DFT results

Lu6Os6Ga16Si (Fm-3m), temperature: 1200; PET-MAD, by classical dynamics at 300 K; coefficient of linear thermal expansion (CLTE) at room temperature from MD simulations using a universal machine-learning potential: 12.1 ×10⁻⁶ K⁻¹
Ba₄SrO₁₀ (#87); the study of doping limits (r2SCAN, against HSE06's band edges); p-type dopability limit above the valence band edge: -0.03 eV; E_CBM − E_pin for n-type doping: 1.84 eV
ZnSi2N2 (Pbca); r²SCAN; magnetic moment per atom: 0.00 μB/atom
Al₂TlS₃ (#164); r²SCAN; cell volume per atom: 23.2 A^3/atom
Ca2CdZnAs2S (R3m); r2SCAN+rVV10; ρ: 4.63 g/cc; E_compound − E_competing phases: 42 meV/atom; E_coh per atom: 3.60 eV atom⁻¹
GaInTeO₆(033̄2) surface (#150); r²SCAN; surface energy per unit area: 1.44 J/m2
Bi₂PbO₄ (#27); optB86b-vdW; magnetic moment per atom: 0.00 μB/atom
CsCl-type PdSc; r²SCAN; ρ: 7.03 g/cc; E_compound − E_competing phases: -66 meV/atom; E_coh per atom: 4.97 eV atom⁻¹; DOS at the Fermi level: 0.60 per eV per atom